DFT results

* H at an interstitial site in amorphous InGaZnO4 formed by cooling at 3 K/ps, charge: -1, H–Zn bond: 1.79 Å, H–In bond: 1.86 Å, nearest O to H: 2.46 Å: r2SCAN (remark: a learned potential made the glass; this method's wavenumbers just missed their lab check) highest H vibrational frequency in the harmonic approximation 1366 cm-1, Bader charge of H -0.42 e
* wurtzite-type AlN with gadolinium substituted on 33.3% of the cation sites, (0001) film, equibiaxial strain +2%, one SQS realization (Al32Gd16N48), lowest unconstrained path found for polarization switching in 48 f.u.: PBEsol (remark: not checked against measurements) polarization switching barrier 33.5 meV per formula unit